Calculated properties

Crystal & Symmetry & Case & Method & Result \\
\hline
MgSn$_{3}$O$_{4}$ & Pmm2, No. 25 & 2D sheet, 2 layers & PBE+D3(BJ) & average nearest-neighbor distance ⟨d$_{NN}$⟩ 2.105 Å; thickness excluding van der Waals radii 7.100 Å; average layer spacing d$_{avg}$ 4.778 Å \\
CsK3Cl2I2 & I4/mmm & - & PET-OMAD-S (machine-learned potential) & incompressibility 15 GPa \\